Computed values

shorted parallel-plate capacitor made of (0001)-oriented WZ Al$_{0.67}$Sc$_{0.33}$N and (111)-oriented, titanium-terminated TiN electrodes, 8 cation planes thick, ordered alloy with zigzag chains of the rarer cation, rock-salt TiN strained to fit the film, abrupt single-domain model, with W in place of the metal of the electrode's first plane at its top interface
functional: RPBE on r2SCAN+rVV10 geometries
remark: not checked against measurements; the electrode is strained by up to 5.6%; an electrode reconstructed
difference between the polarities in the two interfaces' mean electron barrier (polarized up minus down): -0.14 eV
energy difference between the polarities (polarized up minus down): -0.97 J/m²

RuCl2(CO)3 adsorbed on Ru(0001) precovered with 23.6 B per nm², 1.02 nm² cell
functional: rev-vdW-DF2
remark: the surface itself rearranges; the layer has a lower arrangement that the search missed; the search may have missed a lower arrangement of the layer
net Bader charge on the adsorbate: -0.59 e
work function change on adsorption: -0.47 eV
highest harmonic wavenumber of the adsorbate: 2060 cm-1

O(2×1)/Mo(110) with threefold-hollow adsorption at θ_O = 0.5, surface Mo atom (bonded to 2 O and 10 Mo, and to O of the adsorbate; 1.1 Å below the adsorbate-free surface's top heavy atom) beside reacted dicobalt hexacarbonyl tert-butylacetylene (rearranged), at a coverage of 0.55/nm²
functional: r2SCAN ΔSCF on r2SCAN+rVV10 geometries
remark: its lab check passed, but had no case like this; other products may be lower
core-level Mo 3d5/2 binding energy (from the Fermi level, calibrated to one measured line): 228.41 eV
core-level Mo 3d5/2 binding-energy shift (relative to the substrate's own line): 0.51 eV
initial-state part of the Mo 3d5/2 shift (relative to the substrate's own line): 0.60 eV
final-state (screening) part of the Mo 3d5/2 shift (relative to the substrate's own line): -0.09 eV

SiH$_2$Cl$_2$ on hydroxylated MgO(111) bearing 13.1 bridging OH groups per nm², 1.09 intact molecules per nm²
functional: rev-vdW-DF2//r2SCAN+rVV10
remark: not checked against measurements; at best metastable, as a reacted form is lower in r2SCAN+rVV10; a bond of the surface opens
adsorption energy (negative if bound): -0.82 eV

amorphous InGaZnO4 (cooled at 270 K/ps), O atom (neighbours Ga at 1.82 Å (which has 4 O), In at 2.12 Å (4 O), In at 2.18 Å (6 O), In at 2.47 Å (5 O); 3.09 Å from the defect) at an O vacancy holding one H (charge 0; as H on metal; the missing O was bonded to 2 In, 1 Ga and 1 Zn; nearest metals In at 2.1 Å, Zn at 2.2 Å, In at 2.3 Å, Ga at 3.2 Å and Ga at 3.4 Å)
functional: LAK on r2SCAN geometries
remark: a learned potential made the glass; it may ionize in a larger cell; this form is never the stable one in HSE06
net s spin on the atom (in its PAW sphere): 0.009 electrons
net p spin on the atom (in its PAW sphere): 0.046 electrons

diamond-cubic germanium in Fd$\bar{3}$m, gold at a substitutional site, at the measured lattice, charge 0, spin 1/2, about Cs symmetry, nucleus: Ge with 4 Ge at 2.44 to 2.45 Å, 2.44 Å from the atom with the most spin, mean of 2 alike
functional: HSE
remark: sensitive to the k-mesh; rough, as it's sensitive to the k-mesh; the isotropic part lacks core polarization
principal ⁷³Ge hyperfine value (smallest in size): -3.58 MHz
principal ⁷³Ge hyperfine value (middle in size): -4.10 MHz
principal ⁷³Ge hyperfine value (largest in size): -11.0 MHz

adsorbate-free Co(0001) surface, ordered monolayer of the carboxylic acid C11H5F17O2 (R-COOH → RCOO* + ½ H2, R = 1H,1H,2H,2H-perfluorodecyl), 3.81 molecules/nm², 2 per cell
functional: optB88-vdW on rev-vdW-DF2 geometries
remark: this kind of calculation missed its lab check; such changes were mostly too negative; noisy by about 0.05 eV
change in work function on coating: 0.73 eV

HfS2 (P-3m1) with P on 5.56% of the S sites (1.7×10²¹ cm⁻³), layered crystal in bulk form, neutral dopant superlattice, r2SCAN+rVV10 cell parameters of the undoped host, SOC excluded
functional: r2SCAN on r2SCAN+rVV10 geometries
remark: not checked against measurements; its carriers are neither clearly free nor bound; the valence band edge is ill-defined
calculated mean energy of the minority-spin impurity band in the gap (above the valence band edge): 0.13 eV
calculated bottom of the minority-spin impurity band in the gap (above the valence band edge): -0.17 eV
calculated top of the minority-spin impurity band in the gap (above the valence band edge): 0.43 eV
filling of the minority-spin impurity band in the gap: 45 %
share on P of the minority-spin impurity band in the gap: 27 %
share on P's neighbors of the minority-spin impurity band in the gap: 16 %

O vacancy near the interface of amorphous Al$_2$O$_3$ on monolayer MoS$_2$, 1.5 Å inside amorphous Al$_2$O$_3$ from interface 1, site coordinated by 3 Al, Fermi level at the valence band maximum of single-layer MoS$_2$, relative to O$_2$ molecules
functional: HISS
remark: one site in one model; not checked against measurements
formation energy (charge 0): 6.53 eV

PdCl$_2$ bulk phase in Pnnm, etch reaction PdCl2(s) + PEt3(g) → PdCl2(PEt3)(g)
functional: rev-vdW-DF2//r2SCAN+rVV10
remark: only r2SCAN+rVV10 has a lab check's verdict
overall reaction energy per atom removed: -0.53 eV

freestanding (111)-oriented monoclinic ZrO$_2$ (P21/c) thin film with a thickness of 6 cation layers, 2 Zr of the outermost cation layer replaced by Y, with 1 O vacancy, per 49 Å² cell, no adsorbates
functional: r2SCAN+rVV10
remark: not checked against measurements
solution energy (taking up bixbyite Y2O3 and giving off monoclinic ZrO2): -0.212 eV per Y
change on doping in the vacuum-level step (face near the dopants minus far face): -0.27 eV

the reaction Cu(acac)2* → Cu(CH3C(O)CHC(CH2)O)(acac)* + H* on Al-terminated θ-CuAl2(001) precovered with 16.4 H per nm², 1.83 nm² cell, acac: acetylacetonate
functional: r2SCAN+rVV10//rev-vdW-DF2
remark: the same calculation in rev-vdW-DF2 missed its lab check on clean surfaces' barriers; the barrier may be too high, as the path starts above the reactants' lowest state; the surface itself rearranges; the layer rearranges into a higher form than its reference, and a lower one may exist; may include a further rebuilding of the surface
energy of the transition state relative to the gas-phase reactant: -2.37 eV

freestanding rutile-type SnO$_2$ (P42/mnm) nanosheet with (110) faces and a thickness of 6 cation layers, Al-doped on Sn sites in a 2×1 cell, 2 Al and 1 O vacancy per 43 Å² cell, bare, dopants in the middle layers
functional: r2SCAN+rVV10
remark: not checked against measurements
mean effective coordination number of Al: 4.9
mean bond length of Al: 1.876 Å
mean Bader charge of Al: 2.51 e
shortest distance from Al to Al: 2.75 Å
shortest distance from Al to O vacancy: 2.37 Å
mean change in the bond vectors far from the dopants: 0.03 Å

cubic diamond (carbon), complex of oxygen at a substitutional site and a monovacancy, net magnetization 0 μB (q = +2), 1 μB (q = +1)
functional: HSE
remark: may be a broken-symmetry spin state
transition level above valence band (+2/+1): 0.31 eV
transition level below conduction band (+2/+1): 4.98 eV

beta-trisilicon tetranitride, complex of carbon substituting for silicon and titanium substituting for silicon, charge -1, spin 1/2, about Cs symmetry, nucleus: Ti with 5 N at 1.93 to 2.42 Å, part of the defect and with the most spin
functional: HSE
remark: transition-metal guests' couplings missed their lab check; the orbital term is left out, and may be large
axial ⁴⁷Ti hyperfine coupling b (A∥ = a + 2b): -14.4 MHz

amorphous gallium zinc oxide with an atomic Ga:Zn ratio of 2:1, O atom (bonded to 3 Ga; 2.87 Å from the defect) at an O vacancy holding two H (charge 0; as two H on metals; the missing O was bonded to 2 Ga and 1 Zn; nearest metals Ga at 2.0 Å, Zn at 2.0 Å, Ga at 2.3 Å, Ga at 3.2 Å and Ga at 3.2 Å)
functional: LAK on r2SCAN geometries
remark: such values missed their lab check; a learned potential made the glass
quadrupole coupling C_Q of ¹⁷O: 2.19 MHz